Calculated properties

- Y-doped, O-deficient tetragonal HfO₂ (P42/nmc) with Y on 6.25% of cation sites and compensating vacancies on 1.56% of O sites, εxx = εyy = +3% referred to the polar phase's (111) plane, this phase's own lowest-energy orientation, one SQS realization, Hf₃₀Y₂O₆₃: GGA-PBEsol (remark: not checked against measurements; the tetragonal cell is distorted, and is tetragonal only on average) shortest axis of the pseudocubic unit cell 5.114 Å, bpc (apc ≤ bpc ≤ cpc) 5.117 Å, largest pseudocubic lattice parameter 5.222 Å
- gas-phase dissociative ionization e⁻ + Mo(NCMe)2 → Mo(NCMe)⁺ (rearranged) + MeCN + 2 e⁻, NCMe: acetonitrile: PBE0-D3(BJ)//ωB97X-D3(BJ) (remark: not checked against measurements) 0 K thermochemical threshold energy 5.88 eV